First-principles data

Task: estimate the DFT (r2SCAN) result for Hf$_{5}$CuBi$_{3}$ (P6$_{3}$/mcm).
Answer: theoretical E$_{gap}$ 0.0 eV